Calculated properties

Crystal & Space group & System & Method & Remark & Result \\
\hline
AgNi$_{2}$Al & P3m1 & (10-10) plane strained biaxially by -2.4% & GGA-PBE & - & volume 13.3 Å³/atom \\
Mn$_{3}$Co$_{6}$Ga$_{2}$Si & I4/mmm & - & GGA-PBEsol & - & density of states within about 0.4 eV of the Fermi level 0.493 states/eV per atom; spin polarisation near the Fermi level 67.71 %; largest spin moment on one atom 2.800 μB \\
NbWO$_{4}$ & Cmmm & (001) plane strained biaxially by +1.2% & GGA-PBE & - & volume 11.8 Å³/atom \\
Mg$_{2}$CdHg$_{3}$O$_{6}$ & P3m1 & - & optB88-vdW & doubtful & density of states within about 0.4 eV of the Fermi level 0.055 states/eV per atom \\
Ge3C2 & Cm & +1.5% biaxial strain in the (001) plane & GGA-PBE & - & lattice constant a 19.75 Å; lattice constant b 3.128 Å; lattice constant c 4.817 Å; density 5.570 g/cm³; mean distance to the nearest neighbour 1.956 Å; shortest distance from C to its first shell of neighbours 1.499 Å \\
LuLaTa$_{2}$O$_{8}$ & P2 & - & r²SCAN & - & hole mass (harmonic mean over directions) 3.073 m_e \\
Y$_{2}$InAlN$_{4}$ & P2/m & - & PET-OMAD-S (machine-learned potential) & - & shear modulus (Hill average) 84.76 GPa; Young's modulus (Hill average) 219.8 GPa; Poisson's ratio (Hill average) 0.297; longitudinal speed of sound in a polycrystal 6.811 km/s; transverse speed of sound in a polycrystal 3.663 km/s; elastic Debye temperature 526.8 K \\
V$_{3}$CrO$_{8}$ & Cmmm & (001) plane strained biaxially by +0.5% & MACE-MPA-0 (machine-learned potential) & - & energy relative to the unstrained cell 0.313 meV/atom; mean in-plane stress, positive in tension 1.030 GPa \\